Q: What does r²SCAN give for LiLa₂HO₃ (101) in Immm, no. 71 (top layer half a layer of LiO, then O)?
A: The direction-averaged surface stress (tensile positive) is -0.3 N/m.

Q: What does r²SCAN give for Nd₃FeGaSe₇ (101̄0) in P6₃, no. 173 (top layer half a layer of Fe, then Se, Se, Se, Nd, Nd, Se, GaSe, Nd, Se, Se, Se, Se, Nd, GaSe, Se, Nd, Nd, Se, Se, Se, 2 Fe and Se) (remark: 4f levels left out)?
A: The direction-averaged surface stress (tensile positive) is -0.5 N/m.